* Ba3SiS3O2 (No. 35): SevenNet-0+D3(BJ) (machine-learned potential) shear modulus (Hill average) 13.31 GPa, Young's modulus (Hill average) 36.61 GPa, highest zone-centre vibration of the computed cell 909.7 cm⁻¹, Poisson's ratio (Hill average) 0.375, longitudinal speed of sound in a polycrystal 4.010 km/s, transverse speed of sound in a polycrystal 1.792 km/s
* Hf7ZrC2N2 (C2): r²SCAN density 12.00 g/cm³, mean distance to the nearest neighbour 2.236 Å, lattice constant a 6.363 Å, lattice constant b 9.515 Å, lattice constant c 6.364 Å, β of the conventional cell 90.47 °
* Y2RhNi3Ga4 (C222), Pb substituting for Ga (site 1 of 3), 1 in 12: PET-OMat-S (machine-learned potential) substitution energy 1.33 eV
* Hf8C3As2N3 (No. 164): LDA density of states within about 0.4 eV of the Fermi level 0.261 states/eV per atom